DFT results

Calculations on a neutral molybdenum-on-tungsten antisite in ordered W0.25Mo0.75 (#223) (32 atoms per supercell) with PBEsol yield a density of states within about 0.4 eV of the Fermi level of 0.620 states/eV per atom.
With PBEsol+D3, we obtain for a sheet of CdSn2I6 (C2/m) (2 layers) an ionization energy of 5.75 eV.
With rev-vdW-DF2+SOC, we obtain for a (110) slab of IrNi3 (#123) (t_film = 11.0 Å) a work function of 5.37 eV.
With rVV10, we obtain for the (110) surface of MgZrPd2 (Fm-3m) (4.6 Å film) a work function of 4.05 eV.
Calculations on the (010) surface of MgCdS2 (Pmmn) (13.2 Å film) with PBEsol yield an electron affinity of 4.16 eV.
Calculations on a neutral copper interstitial in ZnIn2GeO6 (#146) (40-site supercell, all Δμ = 0 relative to the elemental phases) with r2SCAN+D3(BJ)+SOC (remark: doubtful: it includes the strain energy of another functional's geometry) yield a formation energy of 3.97 eV.
With OFR2, we obtain for Sb substituting for Ge (site 3 of 3) in Ge5Si3 (P-4m2) (1 in 20) (remark: doubtful: it includes the strain energy of another functional's geometry) a substitution energy of 1.01 eV.
Calculations on a thin (110)-oriented layer of Cr4Al (t_film ≈ 9 Å, surface ∥ parent {310}_cubic, outermost Cr → Mn) with PBEsol (remark: doubtful) yield a density of states within about 0.2 eV of the Fermi level of 0.824 states/eV per atom, a spin polarisation near the Fermi level of 5.89 % and a largest spin moment on one atom of 3.104 μB.
With vdW-DF2, we obtain for Nb6Ni7 (R-3m) (remark: doubtful: it includes the strain energy of another functional's geometry) a formation energy of -0.15 eV/atom.
Calculations on the neutral gold vacancy in Au4In5Sn3 (#42) (24-site supercell, all Δμ = 0 relative to the elemental phases) with SOGGA yield a formation energy of 1.11 eV.
With HSE06, we obtain for InAl2NP2 (Imm2) a theoretical band gap of 1.72 eV.
With PBEsol, we obtain for a thin (001)-oriented layer of SrZn (thickness ≈ 12 Å) a lattice constant a of 4.520 Å, a lattice constant b of 8.612 Å, a mean distance to the nearest neighbour of 2.873 Å and a height between the outermost atoms of 10.77 Å.
Calculations on a (110) slab of Hf3TaMn4 (#123) (t_film = 10.9 Å) with r2SCAN yield a net magnetic moment of 0.67 μB/atom.
With HSE06+D3, we obtain for Hf2ZrS2Se4 (#12) a theoretical band gap of 1.26 eV.
With r2SCAN, we obtain for La3Au3As2PH3 (#146) a hole mass (harmonic mean over directions) of 0.255 m_e, a shear modulus (Hill average) of 46.72 GPa, a Young's modulus (Hill average) of 118.6 GPa, an energy of mixing from LaAuAsH and LaAuPH in the P3m1 structure of -3.054 meV/atom, a Poisson's ratio (Hill average) of 0.269 and a longitudinal speed of sound in a polycrystal of 4.069 km/s.
Measurements on NiSi (Pnma) find a work function of 4.84 eV (approximate value). With PBEsol, we obtain for a (001) slab of MnP-type NiSi (#62) (t_film = 8.3 Å) a work function of 4.45 eV.